Q: What does HSE give for oxygen at an interstitial site in InP (zero net charge) (remark: rough, as an atom is too loosely held to be harmonic)?
A: The O–P stretching force constant for the nearest P atom is 31.6 eV/Å², the O–In stretching force constant for the nearest In atom is 10.8 eV/Å², the radial O–In force constant kr (2nd closest neighbouring In atom) is 0.4 eV/Å², the radial O–P force constant kr (2nd closest neighbouring P atom) is 1.2 eV/Å² and the O–P stretching force constant for the 3rd nearest P atom is 1.2 eV/Å².